Simulation summary

## orthorhombic CdMnZnTe3 (space group Imm2, no. 44), (010) surface, film thickness 8.8 Å
DFT-LDA results
E_vac − E_VBM: 4.9 eV

## tetragonal SiS2 (space group I-42d, no. 122), (110) surface, film thickness 9.5 Å
PBE0@PBE results
E_vac − E_VBM: 7.8 eV

## SnOS (space group P213), (001) surface, 5.7 Å film
GGA-PBEsol results
E_vac − E_VBM: 6.0 eV

## MoSSe, freestanding sheet
SCAN results
E_vac − E_VBM: 5.8 eV

## tetragonal LaSi2NbO8 (space group I-4m2, no. 119), (100) surface, film thickness 10.4 Å
PBE0@PBE results
E_vac − E_VBM: 8.5 eV

## stishovite (SiO2) (space group P4_2/mnm, no. 136), (100) surface, film thickness 12.6 Å
DFT-LDA results
E_vac − E_VBM: 8.7 eV
expt.: SiO2 (amorphous): ionisation energy = 9.4 eV

## Ga3AlAs4 (space group Cm), (010) surface, 9.9 Å film
PBEsol+D3(BJ) results
E_vac − E_VBM: 5.2 eV

## wurtzite MgSe (space group P63mc), (10-10) surface, 11.0 Å film
DFT-LDA results
E_vac − E_VBM: 6.5 eV

## rock-salt LiCl, (110) surface, film thickness 14.3 Å
optB88-vdW results
E_vac − E_VBM: 6.7 eV

## tetragonal γ-LiAlO2, (001) surface, film thickness 4.7 Å
PBE+D3 results
E_vac − E_VBM: 6.2 eV

## tolbachite (CuCl2) (space group C2/m), sheet, 1 layer
PBEsol+D3 results
E_vac − E_VBM: 6.3 eV

## tetragonal KO4Br (space group I4_1/a, no. 88), (001) surface, film thickness 9.8 Å
GGA-PBEsol results
E_vac − E_VBM: 7.6 eV